Calculated properties

1. monoclinic Br1 Cl1 H4 Mn1 O2 (Cm, no. 8): optB86b-vdW (remark: not the ground state; doubtful: it includes the strain energy of another functional's geometry) mixing energy relative to H$_{4}$MnO$_{2}$Cl$_{2}$ and H$_{4}$MnO$_{2}$Br$_{2}$ in the C2/m structure 2.928 meV per atom